DFT results

We ran r²SCAN on a learned potential's paths on Ba migration by the interstitial mechanism in Ba3AlGe2 [Pnma] (path: the easiest that leads in all three directions) and found that its migration energy for three-dimensional diffusion is 1.05 eV.
We ran r²SCAN on the (100) surface of cubic TiW [Fd-3m] (TiW termination above TiW) and found that its scalar surface stress ½ Tr f (positive if tensile) is 1.7 N/m.
When the (110) surface of La5Bi2O12 [C2/m] (ending in half a plane of LaO2 over 2 O) is calculated with r²SCAN, the vertical relaxation of surface oxygen (negative towards the centre of the slab) is -0.18 Å and the vertical relaxation of surface lanthanum (negative towards the centre of the slab) is -0.49 Å.
When Sb incorporated on the Se sublattice in monoclinic zirconium triselenide [P21/m] (site 2e at 0.61 0.25 0.83) is calculated with DD-RSH-CAM, the (3+/2+) level relative to the valence band maximum is 0.11 eV, the (3+/2+) level's depth below the conduction band minimum is 0.99 eV, the (2+/1+) level relative to the valence band maximum is 0.19 eV, the (2+/1+) level's depth below the conduction band minimum is 0.92 eV, the (1+/0) level relative to the valence band maximum is 0.44 eV and the (1+/0) level's depth below the conduction band minimum is 0.67 eV.
When the (010) surface of Ti3TaC4 [Cmmm] (ending in Ti2C2 over TiTaC2 and, on the other side, ending in TiTaC2 over Ti2C2) is calculated with r²SCAN, the average surface energy of the two slab faces is 1.74 J/m² and the mean tensile surface stress averaged over in-plane directions is 3.6 N/m.
When antisite Ca on the Zr sublattice in monoclinic Ca2HfZrO6 [P21/c] is calculated with r²SCAN with HSE06 band edges (remark: further charges may be stable), the zero-phonon energy for electron capture at a centre of charge -1 is 4.49 eV, the Franck–Condon shift for electron capture at charge -1 is 1.28 eV, the mean phonon energy ħω for electron capture at q = -1 is 51 meV, the lower limit of the Huang-Rhys parameter for electron capture at q = -1 is 25.0, the classical barrier for nonradiative electron capture in the -1 charge state is 2.02 eV and the free-to-bound emission peak (radiative electron capture, initial q = -1) is 3.22 eV.
When the (111) surface of orthorhombic Ba4CoNbO8 [Cmmm] (O termination above 2 Ba) is calculated with r²SCAN+U, the scalar surface stress ½ Tr f (positive if tensile) is 0.6 N/m.
We ran r²SCAN with HSE06 band edges on an Y monovacancy in monoclinic YAM (site 4e at 0.41 0.63 0.06, in the growth that favours it most) and found that its defect formation energy with E_F halfway between the VBM and CBM is 1.93 eV.